Simulation summary

MACE-MPA-0 (machine-learned potential) predicts that a neutral Se antisite on the S site (site 2 of 3) in Cd6S3Se2Te in P3m1 (36-atom cell, from the pure elements) has a formation energy of -0.07 eV.